Calculated properties

r²SCAN predicts that orthorhombic GaSrSb in Pnma has a lattice constant a of 8.225 Å, a lattice constant b of 4.860 Å, a lattice constant c of 9.222 Å, a density of 5.028 g/cm³, a mean distance to the nearest neighbour of 2.926 Å and a shortest distance between two atoms of 2.687 Å.

BEEF-vdW gives the (001) surface of YZn3 in Pnma (9.9 Å film) a density of states within about 0.2 eV of the Fermi level of 0.716 states/eV per atom.

r2SCAN+rVV10 predicts that Ag substituting for Cu in SrNiCuSi in P-6m2 (1 in 8) has a substitution energy of 0.6 eV.

PBEsol predicts that a neutral vacant Pt site in cubic PdPtMgGe in F-43m (32-atom simulation cell) has a density of states within about 0.4 eV of the Fermi level of 0.438 states/eV per atom.

HSE06 gives a neutral Se-on-Te antisite in In5Te2SeS2 in C2/m (30-atom cell) a density of states within about 0.4 eV of the Fermi level of 0.315 states/eV per atom.

HSE06 gives the cubic ZrCdF6(001) surface in Fm-3m (8.4 Å thick film) an electron affinity of 3.7 eV.

PBEsol gives orthorhombic NbSrB4 in Cmmm a density of states within about 0.4 eV of the Fermi level of 0.278 states/eV per atom.

r²SCAN predicts that the hexagonal SnNiMn(11-20) surface in P63/mmc (8.6 Å thick film) has a mean distance to the nearest neighbour of 2.586 Å, a distance between the film's outermost nuclei of 7.277 Å and a shortest distance between two atoms of 2.504 Å.